formula  symmetry  case  functional  remark  result
AlHBr2 adsorbed on Al-terminated Al3Ti(110)  -  -  optB88-vdW//rev-vdW-DF2  the same calculation in rev-vdW-DF2 missed its lab check  adsorption energy, with more negative values meaning stronger binding -2.07 eV; formation energy referenced to solid Al and gas-phase HBr and H₂ -3.94 eV
heavily carbon-doped GaAs (F-43m, 1.4×10²¹ dopant atoms/cm³ on 6.25% of the gallium sites)  -  regularly spaced neutral dopants, constrained to the pristine r2SCAN cell, no SO coupling  HSE06 on r²SCAN geometries  not checked against measurements; its carriers are neither clearly free nor bound  net magnetic moment per dopant 0.50 μ_B; spin magnetic moment at the C site 0.06 μ_B; magnetic moment on the nearest neighbors of C 0.10 μ_B
C₂H₂* → 2 CH* on I-precovered Rh(111) (4.0 I/nm²)  -  cell cross-section 1.01 nm^2  RPBE//rev-vdW-DF2  not checked against measurements  ΔrE for separately adsorbed species -0.44 eV
dissociative attachment process e + MoCl₂Br → Cl⁻ + MoClBr in the gas phase  -  -  PBE0-D3(BJ)//ωB97X-D3(BJ)  not checked against measurements  thermochemical onset at 0 K 0.41 eV
B2 ScRh  -  after r2SCAN structural relaxation  r²SCAN+SOC + Boltzmann transport with a constant mean free path  the same calculation in r2SCAN missed its lab check  initial slope dρ_H/dB of the ordinary Hall resistivity at 295 K (negative if electron-like) 1.61 ×10⁻¹⁰ m³/C
hydrogenated amorphous silicon carbonitride (SiCN:H) with 21% H (modelled as Si46N32C26H28)  -  one He atom, at one cell's lowest site, centred 2.23 Å from the nearest atom of the undisturbed glass, closest contact He to H 2.23 Å, at rest  r²SCAN+rVV10  the glass is a bond-switching model  highest harmonic normal-mode frequency of the gas species with the glass network fixed 140 cm^-1
amorphous gallium zinc oxide (2:1 Ga:Zn) with one O replaced by F  -  at an O site with original Ga–O bonds of 1.85 and 1.92 Å and Zn–O bonds of 2.20 and 2.24 Å, EF at the CBM, referenced to ½F₂ and ½O₂  DD-PBE0  a learned potential made the glass; not checked against measurements; one site in one model; may include the glass's own relaxation  E_form, charge state +1 0.40 eV
electron-attachment-induced fragmentation of vapor-phase MnH₂ into MnH⁻ and neutral H  -  -  r²SCAN-D4//ωB97X-D3(BJ)  not checked against measurements  thermochemical onset at 0 K 2.20 eV
amorphous oxide with a metal composition of In:Ga:Zn = 1:3:2  -  O atom (bonded to 2 In and 1 Ga at 1.87 to 2.48 Å), pristine structure from quench run 1  r2SCAN meta-GGA  such values missed their lab check; a learned potential made the glass  ¹⁷O quadrupolar coupling constant C_Q 5.04 MHz; ηQ 0.44
amorphous GaZnO_x (Ga/Zn = 5/1)  -  Ga atom (neighbours O at 1.86, 1.88, 1.96 and 2.00 Å; H at 1.78 Å; nearest metal Ga at 3.00 Å; 1.78 Å from the defect) at an O vacancy holding one H (charge 0; as H on metal; the missing O was bonded to 3 Ga; nearest metals Ga at 1.6 Å, Ga at 1.8 Å, Ga at 2.0 Å, Ga at 3.5 Å and Ga at 3.5 Å)  r2SCAN meta-GGA  not checked against measurements; a learned potential made the glass; the structure isn't a minimum in HSE06; this method's Ga and In couplings were 30 to 70% too small in two measured radicals; the isotropic part lacks core polarization; this form is never the stable one in HSE06  isotropic average Tr(A)/3 of the ⁶⁹Ga hyperfine tensor 328 MHz; smallest-magnitude ⁶⁹Ga A-tensor principal value 309 MHz; ⁶⁹Ga HFC tensor principal value of intermediate magnitude 311 MHz; largest-magnitude ⁶⁹Ga A-tensor principal component 365 MHz
C  Fd-3m  Zn on C's site  DD-RSH-CAM  -  zero-phonon energy for hole capture at a centre of charge -2 3.20 eV; reorganization energy for hole capture by the q = -2 defect 0.14 eV; average phonon energy for hole capture in charge state -2 127 meV; lower-bound Huang-Rhys factor for capture of a hole by the defect with charge -2 1.1; classical nonradiative hole-trapping barrier (defect charge -2 before capture) 16.98 eV; luminescence peak if a centre of charge -2 captures a hole radiatively 3.06 eV
amorphous oxide with a metal composition of In:Ga:Zn = 2:1:1  -  In atom (bonded to 5 O; 2.59 Å from the defect) at interstitial H (charge +1; as a hydroxyl; nearest metals Zn at 2.6 Å, In at 2.6 Å, In at 2.6 Å, Zn at 3.0 Å and Ga at 3.0 Å)  HSE06 on r²SCAN geometries  such values missed their lab check, which had only other elements; a learned potential made the glass; the sign means little, as η is near 1  nuclear quadrupole interaction constant C_Q(¹¹⁵In) -138 MHz
XeF2 adsorbed on bare monoclinic HfO2(-111)  -  coverage 0.76 per nm², intact  r²SCAN+rVV10  at best metastable, as a reacted form is lower in r2SCAN+rVV10  adsorbate charge state from Bader charge analysis (net charge, electron gain negative) 0.00 e; E_vac(after adsorption) − E_vac(before adsorption) -0.41 eV
free-standing (101) slab of polar orthorhombic (Pca21) ZrO₂ with 8 cation layers  -  polar axis along c, 5 H₂O adsorbed on each surface per 37 Å² cell  one-shot HSE06 on r²SCAN+rVV10 orbitals and geometries  the same calculation in r2SCAN+rVV10 missed its lab check; includes the effect of the field from its faces' net charge; it may have no barrier to the lower form; only metastable  total-energy change on adsorption per H₂O added to the pristine slab (negative if stabilizing) -0.980 eV
Zn+Si co-substituted Al₀.₇₅Sc₀.₂₅N in the zinc blende structure (cation site fractions: Zn 8.33%, Si 8.33%)  -  zero stress, one Al₂₈Sc₁₂Si₄Zn₄N₄₈ special quasirandom structure (SQS)  GGA-PBEsol  not checked against measurements  lattice parameter a 4.491 Å
amorphous InGaZnO4 (cooled at 270 K/ps)  -  O atom (neighbours Zn at 1.92 Å (which has 4 O), Zn at 1.97 Å (5 O), Zn at 2.07 Å (5 O), In at 2.13 Å (5 O); 2.47 Å from the defect) at interstitial H (charge 0; as H on metal; nearest metals Zn at 1.8 Å, Ga at 2.0 Å, Zn at 2.7 Å, In at 3.1 Å and Ga at 3.1 Å)  LAK on r²SCAN geometries  a learned potential made the glass; the structure isn't a minimum in HSE06; this form is never the stable one in HSE06  isotropic hyperfine interaction constant of the ¹⁷O nucleus -27.8 MHz; smallest-magnitude principal value of the ¹⁷O hyperfine tensor -13.2 MHz; intermediate-magnitude principal value of the ¹⁷O hyperfine tensor -13.7 MHz; principal ¹⁷O HFCC (largest in magnitude) -56.4 MHz
Cu at the coincidence-site interface joining Mo(110) to TiN(001)  -  1 solute per 0.84 nm², 12:10 surface unit cell match, twist angle 26.2°, TiN strain -1.9% and -4.1%  r2SCAN meta-GGA  this method missed its lab check; an idealized interface, with no sites tried inside the TiN; the fracture surfaces are metastable  Rice-Wang strengthening energy per solute atom (positive = strengthening, negative = embrittling), solute remaining on the TiN surface 2.37 eV; W_sep(segregated) − W_sep(clean) per unit area, solute on the TiN fracture surface 0.45 J m-2
Rh(C₂H₄)₂(ads) on RhAl(110) with Al/Rh termination  -  -  rev-vdW-DF2  -  nearest surface Al distance from adsorbate Rh 2.38 Å; shortest rhodium-rhodium bond from adsorbate to surface 2.82 Å; maximum Rh-C bond length within the adsorbate 2.25 Å; maximum C-C bond length within the adsorbate 1.40 Å
Al7 Ga1 N8  Cm, monoclinic  Mo at the Al position (MoAl), ordered alloy, Wyckoff position 4b, coordinated by 4 N at an average distance of 1.89 Å  HSE06 hybrid DFT  less sure for a partly filled d or f shell; the host's gap may be too narrow  trap level Et − Ev (3+/2+) 0.97 eV; trap depth Ec − Et (3+/2+) 4.26 eV; trap level Et − Ev (2+/+) 1.59 eV; trap depth Ec − Et (2+/+) 3.64 eV; trap level Et − Ev (+/0) 3.68 eV; trap depth Ec − Et (+/0) 1.54 eV
HfZrO4  Pc  Si on Hf's site next to a vacancy of O, polar orthorhombic phase, Hf and Zr in alternate (001) planes, charge +2, on the O site with 2 Hf at 2.04 to 2.14 Å and 1 Zr at 2.17 Å, atom: Si with 4 O at 1.66 to 1.70 Å, part of the defect  PBEsol ΔSCF on r²SCAN geometries  such values missed their lab check; the frozen core may make Si's shifts 10 to 20% too large  Si 2p binding energy minus that of silicon substituting for hafnium in charge state 0 -0.01 eV
ZrO₂ (polar orthorhombic, Pca2_1) with Ce on 6.25% of cation sites, dopants filling adjacent cation planes in turn, the planes perpendicular to the orthorhombic c axis of the polar phase  -  stress-free Zr₃₀Ce₂O₆₄ cell, monodomain, 1 = long axis, 3 = polarization direction with fluorite as the nonpolar reference  DFT-LDA  not checked against measurements  piezoelectric stress constant e33 -2.00 C m⁻²; piezoelectric stress constant e31 -1.13 C m⁻²; piezoelectric stress constant e32 -1.82 C m⁻²; piezoelectric stress constant e15 -0.12 C m⁻²; piezoelectric stress constant e24 0.78 C m⁻²
CH₂N* dissociation to CH₂* + N* at the (111) surface of copper  -  -  harmonic transition-state theory on optB88-vdW//rev-vdW-DF2  the same calculation in rev-vdW-DF2 missed its lab check on barriers  log10(k1/s⁻¹), forward step, T = 200 °C -12.1; log10(k1/s⁻¹), forward step, T = 300 °C -7.9; log10(k1/s⁻¹), forward step, T = 400 °C -4.9; log10 of the backward rate constant in site⁻¹ s⁻¹ at 300 °C and unit coverages 8.8
electron-impact ion-pair formation from gas-phase TaF(NH₂) yielding TaF⁺ and NH₂⁻  -  -  B2GP-PLYP-D3(BJ)//ωB97X-D3(BJ)  not checked against measurements; a ground state's spin is unsure; spin-contaminated  thermochemical onset at 0 K 11.49 eV
bare anatase TiO2(101)  -  etch step *TiCl + HCl(g) → *TiCl-Cl + H (on 1 O) (HCl splitting its H-Cl bond; once the site has reacted with 1 HCl), 1.16 nm² cell  r²SCAN+rVV10  -  ZPE correction to the adsorption energy before reaction 0.05 eV
*SiI₂CH₂CHCH₂ → *SiICH₂CHCH₂ + *I on NiSi₂(111) (Si-terminated)  -  -  rev-vdW-DF2  not checked against measurements  ΔrE for separately adsorbed species -0.34 eV
non-crystalline silicon oxycarbide containing 9 atom % C but no H (simulation cell Si₄₂C₁₀O₆₄)  -  reaction Si-O + HF → Si-F + H-O of one molecule with one Si-O bond, one site selected for low final-state energy, d(Si–O) = 1.68 Å, ∠Si–O–Si = 125°, attacked Si with 3 O and 1 C neighbors, leaving O with 2 Si  transition-state theory on r²SCAN+rVV10  not checked against measurements; the glass is a bond-switching model; may be several orders of magnitude too high; no tunnelling or back reaction  base-10 logarithm of the unimolecular rate constant in s⁻¹ for reaction of the pre-reactive complex at 25 °C 5.3; lg r at 25 °C (reaction frequency r per bond in s⁻¹, gas uptake equilibrated at 1 bar) 5.2
hydroxylated (010) surface of β-Ga₂O₃ with terminal and bridging OH densities of 5.8 and 5.8 nm⁻², respectively  -  reaction O-H* + Zr(NMe2)4 → O-Zr(NMe2)3* + HNMe2 (first ligand exchange), periodic surface cell, 1.37 nm²  ωB97M-V//r²SCAN+rVV10  not checked against measurements  energy change from the separated reactants to the separated products, at the energetically preferred site found -2.63 eV
electron-impact ion-pair formation from gas-phase AlH(SiH₃) yielding AlH⁺ and SiH₃⁻  -  -  PBE0-D3(BJ)//ωB97X-D3(BJ)  not checked against measurements  thermochemical onset at 0 K 8.49 eV
gaseous Ta(iPr)Cl4  -  name: tetrachloro(isopropyl)tantalum  r²SCAN-D4//ωB97X-D3(BJ)  not checked against measurements  IP_vert 9.55 eV; ionization energy (adiabatic) 8.15 eV; vertical first electron affinity 1.69 eV; adiabatic electron affinity (AEA) 1.96 eV; vertical photodetachment energy of the anion 2.20 eV
pristine W(110)  -  surface W atom (bonded to 10 W, and to S of the adsorbate; level with the adsorbate-free surface's top heavy atom; one of 3 alike) beside reacted H2S (split into S (on W) and 2 × H (on W)), surface coverage 0.88 nm⁻²  RPBE ΔSCF on r²SCAN+rVV10 geometries  its lab check passed, but had no case like this; other products may be lower  Fermi-referenced W 4f7/2 XPS binding energy calibrated to a single measured peak 31.27 eV; W 4f7/2 binding energy shift relative to the substrate peak -0.12 eV
wurtzite AlN with 8.33% Li and 16.7% Hf on the cation sublattice  -  single-domain, fully relaxed Al₃₆Hf₈Li₄N₄₈ supercell, one special quasi-random structure  r2SCAN meta-GGA  not checked against measurements  stiffness matrix element C11 312 GPa; stiffness matrix element C12 127 GPa; stiffness matrix element C13 117 GPa; stiffness matrix element C33 235 GPa; stiffness matrix element C44 97 GPa
amorphous InZnO_x (In/Zn = 1/2)  -  O atom (bonded to 2 In and 2 Zn; 2.66 Å from the defect) at interstitial H (charge -1; as H on metal; nearest metals Zn at 1.6 Å, In at 2.3 Å, In at 2.5 Å, Zn at 2.8 Å and In at 3.1 Å)  LAK on r²SCAN geometries  such values missed their lab check; a learned potential made the glass; the structure isn't a minimum in HSE06; usually not the lowest form at this charge; includes a lasting rearrangement of the glass  ¹⁷O quadrupolar coupling constant C_Q 5.54 MHz